DFT results

* bare Ru(0001), surface Ru atom (bonded to 9 Ru, and to O and C of the adsorbate; level with the adsorbate-free surface's top heavy atom; one of 3 alike) beside intact adsorbed Cr(CO)6, coverage 0.99 per nm²: r2SCAN ΔSCF on r2SCAN+rVV10 geometries (remark: its lab check passed, but had no case like this; at best metastable, as a reacted form is lower) Ru 3d5/2 BE (vs. EF, one-point calibration to experiment) 279.95 eV, ΔBE(Ru 3d5/2) vs. the substrate peak -0.04 eV, initial-state contribution to the Ru 3d5/2 core-level shift relative to the substrate peak -0.05 eV, final-state component of the Ru 3d5/2 CLS (referenced to the substrate line) 0.01 eV